Calculations on Mo$_3$S$_2$Se$_4$ in Cm, #8 with MACE-MPA-0+D3(BJ) (machine-learned potential) yield a lowest zone-center optical phonon frequency (negative if imaginary) of 94.76 cm-1.
With HSE06+D3(BJ), we obtain for a $\mathrm{V_{Zr}}^{×}$ center in ZrNbTe$_4$ in C2/m, #12 (36-atom supercell) a density of electronic states g(E) within roughly 0.4 eV on either side of the Fermi level of 0.345 states/eV per atom.
With r2SCAN, we obtain for a $\mathrm{P_{O}}$ center in Hf$_2$N$_2$O in I4/mmm, #139 (1 in every 5 substituted) a total magnetic moment per cell of 0.999 Bohr magnetons and a maximum local spin moment of 0.348 Bohr magnetons.
Calculations on a 2D form of TaNi$_2$Te$_2$ in Pnma, #62 (2 layers thick) with HSE06+D3(BJ) yield a calculated energy gap of 0.00 eV.